Q: What does r2SCAN with semicore states give for an O atom (bonded to 1 In, 1 Ga and 1 Zn at 1.88 to 2.30 Å) in amorphous InGaZnO4 with a low mass density of 4.75 g cm⁻³ (pristine, quenched model 8) (remark: such values missed their lab check; a learned potential made the glass)?
A: The quadrupole coupling C_Q of ¹⁷O is 5.10 MHz.